Simulation summary

rock-salt MgO, complex of a gallium-for-magnesium substitution and a lithium-for-magnesium substitution, charge -1, spin 1/2, about C2v symmetry, nucleus: O with 5 Mg at 2.02 to 2.10 Å, 2.34 Å from the atom with the most spin, mean of 2 alike; r2SCAN on HSE06 geometries (remark: this charge is never the stable one; in a test radical the isotropic part was over 25% off the all-electron value); ¹⁷O Fermi contact term: -125 MHz; A_dip(¹⁷O) (A∥ = A_iso + 2A_dip): -11.2 MHz
monoclinic HfO2 (space group P21/c), La on Hf's site next to Y on Hf's site, charge -1, spin 1/2, about C1 symmetry, nucleus: O with 1 Hf at 2.06 Å, 1 O at 2.13 Å, 1 Y at 2.17 Å and 1 La at 2.30 Å, with the most spin; DD-PBE0 on HSE06 geometries (remark: this charge is never the stable one); ¹⁷O Fermi contact term: -50.0 MHz; A_dip(¹⁷O) (A∥ = A_iso + 2A_dip): -88.1 MHz; C_Q(¹⁷O): -9.55 MHz; N↑ − N↓ in the atom's Voronoi cell: 0.537 electrons
α-Al2O3, complex of a carbon-for-aluminum substitution and a magnesium-for-aluminum substitution, charge +1, spin 1/2, about C1 symmetry, nucleus: O with 3 Al at 1.77 to 1.87 Å, 2.61 Å from the atom with the most spin; PBEsol on HSE06 geometries; ¹⁷O Fermi contact term: -6.64 MHz; A_dip(¹⁷O) (A∥ = A_iso + 2A_dip): -9.95 MHz; C_Q(¹⁷O): 3.68 MHz; N↑ − N↓ in the atom's Voronoi cell: 0.061 electrons
ordered Hf0.5Zr0.5O2 (space group No. 7), complex of a lanthanum-for-hafnium substitution and an yttrium-for-zirconium substitution, polar orthorhombic phase, Hf and Zr in alternate (001) planes, charge -1, spin 1/2, about C1 symmetry, nucleus: O with 1 Hf at 2.02 Å, 1 Zr at 2.15 Å, 1 O at 2.28 Å and 1 La at 2.53 Å, 2.28 Å from the atom with the most spin; HSE (remark: this charge is never the stable one; the defect's images may have set the spin's place); ¹⁷O Fermi contact term: -47.9 MHz; A_dip(¹⁷O) (A∥ = A_iso + 2A_dip): -65.2 MHz; C_Q(¹⁷O): -6.61 MHz; nuclear quadrupole coupling asymmetry η: 0.50; N↑ − N↓ in the atom's Voronoi cell: 0.405 electrons; s-projected spin magnetization within the atom's PAW sphere: 0.009 electrons